DFT results

Cu2CdGeSeS3 (Cm), Cu vacancy by r²SCAN with HSE06 band edges → (0/-) level relative to the valence band maximum 0.07 eV, (0/-) level's depth below the conduction band minimum 1.34 eV
IGZO (P2/m), Zn vacancy, ordered mixed crystal by HSE06 (remark: the host may rearrange around v_Zn(+1); a lower state of v_Zn(+1) may be missing; shallow levels aren't counted) → most positive stable net charge 1 e
NaCaSiO3(OH) (P21), H vacancy by r²SCAN with HSE06 band edges → unpaired-electron count n_unp at a net charge of +1 0.00, unpaired-electron count n_unp at a net charge of 0 1, unpaired-electron count n_unp at a net charge of -1 0.00
CaIn2P2 (P63/mmc), Se on P's site, in the growth that favours it most by r²SCAN with HSE06 band edges → defect formation energy of the +1 charge state for E_F at the valence band edge 0.74 eV